gallium iridium sulfide (GaIrS) (Pmn21) was studied in r2SCAN, where its abs(C_Q) for S equals 14.8 MHz and its highest pure quadrupole resonance frequency of sulfur equals 7.45 MHz. Within r2SCAN, intermetallic Pd4AgGa (Cmmm) is found to have a rigidity modulus of 41.3 GPa, an E-modulus of 114 GPa, a Poisson's ratio ν of 0.38, a mass density of 11.1 g/cm³, a bulk modulus B of 162 GPa and a universal anisotropy of 2.7. Rb2BaNpO5 (Immm) was studied in r2SCAN+U, where its closest Np–O contact distance equals 2.02 Å, its closest Rb–O contact distance equals 2.83 Å and its closest Ba–O contact distance equals 3.00 Å. Within r2SCAN + spin-orbit coupling, BaZn2H6 (C2/m) is found to have a spin splitting ΔE_VB of 0.00 meV, a linear-in-k valence-band spin-splitting parameter of 0.00 eV Å, a SOC-induced conduction-band spin splitting of 0.00 meV and a linear spin-splitting coefficient of the conduction band of 0.00 eV Å. Within r2SCAN, molybdenum iron boride (Mo4FeB3) (I4/mcm) is found to have a plasma energy ħω_p of 3.07 eV, a root-mean-square Fermi velocity of 2.97 ×10⁵ m/s, a ρλ of 16.5 ×10⁻¹⁶ Ω m², an ω_p,min of 2.87 eV, a maximum plasma frequency of 3.16 eV and a ρ × λ (best axis) of 15.6 ×10⁻¹⁶ Ω m². Within r2SCAN+rVV10 shifted to the HSE06 gap, C14H10HgN6S2 (C2/c) is found to have a photon energy hν at the 1 per micron onset of direct absorption of 3.44 eV, a calculated E_onset − E_g of 0.27 eV, a photon energy hν at the 10 per micron onset of direct absorption of 3.69 eV, an α_direct at λ = 589 nm of 0.00 per μm and an ideal solar conversion efficiency of a 0.5 micron thick PV cell without phonon-assisted absorption of 1.6 %. C13H8N2O5 (Fdd2) was studied in HSE06, where its calculated E_gap equals 3.4 eV. Ca2LaSbO6 (R-3) was studied in r2SCAN + spin-orbit coupling, where its spin splitting ΔE_VB equals 0.00 meV, its linear-in-k valence-band spin-splitting parameter equals 0.00 eV Å, its SOC-induced conduction-band spin splitting equals 0.00 meV and its linear spin-splitting coefficient of the conduction band equals 0.00 eV Å. strontium iron platinum oxide (SrFePtO6) (P312) was studied in r2SCAN, where its max. atomic-sphere spin moment m_s equals 2.14 Bohr magnetons. Within r2SCAN, intermetallic La3Pd6Ag2 (Im-3m) is found to have an electron count per formula unit in the interstitial region of 0.14. Within r2SCAN, NaGaNb(PO4)3 (R3c) is found to have an electron effective mass m* of 5.90 mₑ. yttrium manganese rhodium silicide (YMnRhSi2) (I-4m2) was studied in r2SCAN, where its occupation n_4d per Y atom equals 2.2, its mean energy of the filled yttrium 4d states measured from the Fermi level equals -2.81 eV, its occupation n_3d per Mn atom equals 5.7, its mean energy of the filled manganese 3d states measured from the Fermi level equals -2.96 eV, its occupation n_4d per Rh atom equals 8.4 and its mean energy of the filled rhodium 4d states measured from the Fermi level equals -3.23 eV. Within r2SCAN, intermetallic Ni3Cu2 (R-3m) is found to have a rigidity modulus of 81.2 GPa, an E-modulus of 214 GPa, a Poisson's ratio ν of 0.32, a mass density of 9.30 g/cm³, a bulk modulus B of 194 GPa and a universal anisotropy of 1.2. hafnium titanium copper nitride (HfTi2CuN) (P4/mmm) was studied in r2SCAN, where its absolute local spin moment on Ti including SOC equals 0.18 Bohr magnetons. intermetallic UFe2Ni (P4/mmm) was studied in r2SCAN, where its average QTAIM atomic volume of U equals 17.8 Å3, its average QTAIM atomic volume of Fe equals 12.0 Å3 and its average QTAIM atomic volume of Ni equals 12.7 Å3. Rb2PdS2 (Immm) was studied in r2SCAN+rVV10 shifted to the HSE06 gap, where its calculated E_onset − E_g equals 0.64 eV, its photon energy hν at the 10 per micron onset of direct absorption equals 3.28 eV, its α_direct at λ = 589 nm equals 0.00 per μm and its ideal solar conversion efficiency of a 0.5 micron thick PV cell without phonon-assisted absorption equals 3.9 %. intermetallic Mg3RuAg2In3 (P-62m) was studied in r2SCAN, where its real relative permittivity (n² − k²) at 633 nm equals -2.4 and its imaginary part of the relative permittivity at 633 nm equals 20. lithium europium silicide (Li2EuSi) (Pmmn) was studied in r2SCAN, where its average volume per atom equals 22 Å^3/atom. Within r2SCAN+U, NASICON-type MnTi4(PO4)6 is found to have an effective mass of electrons in the (001) plane of 48 mₑ and an electron effective mass along c of 24 mₑ. sodium niobium fluoride (NaNbF5) (C2/c) was studied in r2SCAN, where its density of states effective mass for electrons equals 8.6 mₑ, its CB effective density of states at room temperature equals 6.4e+20 cm^-3, its separation between the lowest conduction band and the next one of the same spin equals 0.28 eV, its spin splitting between the conduction band edges equals 0.48 eV, its effective mass of holes equals 18 mₑ and its valence band DOS mass equals 21 mₑ. LaRh3 (R-3m) was studied in r2SCAN, where its hyperbolic bandwidth equals 0.00 eV and its average interband dielectric loss factor ε″ over the 800–2500 nm band equals 54. intermetallic Ag2ZrSn (P4/mmm) was studied in r2SCAN, where its 450 nm reflectance equals 45 %, its 550 nm reflectance equals 44 %, its 633 nm reflectance equals 44 % and its 650 nm reflectance equals 44 %. Within r2SCAN, barium palladium indium arsenide (Ba2Pd4InAs3) (P-4m2) is found to have a PDOS(E_F) of barium 5d orbitals per eV per atom of Ba of 0.52, a PDOS(E_F) of palladium 4d orbitals per eV per atom of Pd of 0.43, a PDOS(E_F) of indium 5s orbitals per eV per atom of In of 0.11, a PDOS(E_F) of indium 5p orbitals per eV per atom of In of 0.66, a PDOS(E_F) of arsenic 4s orbitals per eV per atom of As of 0.049 and a PDOS(E_F) of arsenic 4p orbitals per eV per atom of As of 0.66. Within HSE06, K2ZnPo2 (Ibam) is found to have a calculated minimum direct band gap of 2.04 eV, a calculated E_g (with SOC) of 1.28 eV and a calculated minimum direct band gap with spin-orbit coupling of 1.28 eV. sodium cerium tin chloride (Na2CeSnCl8) (P2/m) was studied in r2SCAN+rVV10, where its average volume per atom equals 27 Å^3/atom. Within r2SCAN+rVV10, potassium cerium bismuth selenide (K3CeBi2Se6) (C2/m) is found to have an E_VBM − E_VBM(opposite spin) of 1.41 eV and a spin splitting between the conduction band edges of 0.01 eV. Within r2SCAN+rVV10 shifted to the HSE06 gap, calcium lead selenide (Ca3PbSe4) (Cmmm) is found to have an a-axis refractive index at 589 nm of 2.74, a refractive index along the b axis at 589 nm of 2.71 and an index of refraction for c-polarized light (589 nm) of 2.73. intermetallic Ca3Mg4Sn4 (Immm) was studied in r2SCAN, where its average volume per atom equals 26 Å^3/atom. HT-YbPdSb was studied in r2SCAN, where its mean Bader charge on ytterbium atoms equals 1.44 e, its mean Bader charge on palladium atoms equals -0.83 e and its mean Bader charge on antimony atoms equals -0.61 e. intermetallic Y3Mg2Pt3In (Amm2) was studied in r2SCAN, where its formation energy from the elements equals -1.0 eV/atom. RuIr2 (P-3m1) was studied in r2SCAN, where its K_0 equals 365 GPa. Within r2SCAN shifted to the HSE06 gap, barium silver aluminum fluoride (BaAgAlF6) (P312) is found to have a refractive index in the long-wavelength limit of 1.46, an optical dielectric constant of 2.14, a 589 nm refractive index of 1.47, a long-wavelength birefringence of 0.006, a 589 nm birefringence of 0.006 and a V-number of 83.